{"formula": "LiHg3Ga3Bi", "sg": "P4mm", "xc": "DFT-PBE", "density of states within about 0.2 eV of the Fermi level [states/eV per atom]": 0.375}
{"formula": "Pd", "sg": "Fm-3m", "case": "at 6 GPa", "xc": "DFT (LDA)", "density of states within about 0.2 eV of the Fermi level [states/eV per atom]": 2.127, "mean Fermi velocity [10⁵ m/s]": 3.015}